Ca4PdN2 (Cmcm) / DD-r2SCANH (remark: doubtful) / theoretical largest gap near E_F: 1.080 eV / theoretical occupied-unoccupied gap: 1.080 eV
rhombohedral SrNi2Ge (R-3m, No. 166) / MS-B86bl (remark: doubtful: it includes the strain energy of another functional's geometry) / formation energy: -0.40 eV per atom
orthorhombic MoO3, vanadium substituting for Mo, doped with 12.5% vanadium / rVV10 / length of lattice vector a: 14.25 Å / b lattice parameter: 3.710 Å / c: 3.881 Å / ⟨d⟩ from the doped site to its 4 NNs: 1.805 Å / volumetric strain based on volume per atom: -0.734 %
tetragonal PuCu2Si2 (I4/mmm, No. 139), Ni substituting for Cu (Ni_Cu), sublattice concentration 1/10 / GGA-PBEsol (remark: not the ground state) / N(E) within ~0.4 eV of E_F: 1.415 states/eV per atom / spin polarization ratio near the Fermi energy: 78.25 % / net spin magnetic moment per cell: 25.25 Bohr magnetons / largest local magnetic moment (spin contribution): 4.747 Bohr magnetons
Co4PdNi (P3m1) / EAM (force field) / elastic tensor component C44: 52.73 GPa / Poisson's ratio from the Hill-averaged bulk and shear moduli: 0.350 / longitudinal sound velocity v_l (polycrystalline): 5.182 km s⁻¹ / transverse wave speed c_T in a polycrystalline solid: 2.488 km s⁻¹ / θ_D from elastic constants: 365.3 K
trigonal MgLa3Al2 (P-3m1, No. 164), neutral Al-site vacancy (V_Al) (site 3 of 3), 48-atom supercell, referenced to the pure elements / PET-OMat-S (machine-learned potential) / defect formation enthalpy ΔH_f: 1.33 eV
SrCu3O4 (Cmmm) / MACE-MPA-0 (machine-learned potential) / V/N: 13.8 A^3/atom
tetragonal Ag4Cl2IBr (I-4, No. 82) / r²SCAN / V/N: 29.6 A^3/atom
tetragonal Sc2Cu2In (P4/mbm, No. 127) / r2SCAN+D3(BJ)+SOC / N(E) within ~0.2 eV of E_F: 0.687 states/eV per atom
monoclinic Ir4AlIn2Sn3 (P2/m, No. 10) / r²SCAN / theoretical VBM–CBM gap: 0.00 eV
monoclinic AgHS (C2/m, No. 12), neutral S-site vacancy (V_S), 24 atoms/cell / M06-2X / theoretical largest gap near E_F: 4.970 eV / theoretical occupied-unoccupied gap: 4.970 eV
tetragonal Y2In3Al3N8 (P-4, No. 81), neutral Y-site vacancy (V_Y) (site 2 of 2), 32-atom supercell, referenced to the pure elements / HSE / defect formation enthalpy ΔH_f: 9.05 eV